With r²SCAN+rVV10, we obtain for Ca2ZrO4 (Pbam) a D_calc of 4.26 g cm⁻³, an energy above the lowest-energy combination of other phases of -6 meV per atom and a crystal binding energy relative to isolated atoms of 6.67 eV per atom.
With DFT-r2SCAN, we obtain for the B20 MnSi (100) surface (#198) a vacuum work function of 4.4 eV.
Calculations on trigonal TiS2 (#164) with a fit to the RPA's screening (on r²SCAN's bands) yield a screening parameter of 1.28 Å⁻¹.
Calculations on tetragonal Zn2TeS (#122) with G0W0@r²SCAN (with r²SCAN's spin-orbit coupling added) yield a calculated smallest direct gap from G0W0 with spin-orbit coupling of 2.75 eV and a calculated minimum direct gap minus fundamental gap from G0W0 with spin-orbit coupling of 0.00 eV.
Calculations on tetragonal ThFe2Ge2 (#139) with r²SCAN, with independent particles yield an extinction coefficient k of the film at 365 nm of 2.26 and a refractive index n of the film at 365 nm of 2.72.
With r²SCAN+rVV10, we obtain for ilmenite-type TiSnO3 (R-3) a MFP below which phonons contribute 50% of κ_lat at 300 K (r²SCAN, BTE) of 152.1 nm, a κL (avg., isotopically pure, 300 K, r2SCAN-BTE) of 10.70 W/(m·K) and a Γ_4ph/Γ_total of heat-carrying phonons at 300 K (r2SCAN, BTE) of 6.3 %.
Calculations on orthorhombic Sc4Bi3Se (#65) with DFT-r2SCAN yield a heat of formation of -1.1 eV per atom.
With r²SCAN+U, we obtain for triclinic LaGd2CuO6 (#2) a heat of formation of -3.0 eV per atom.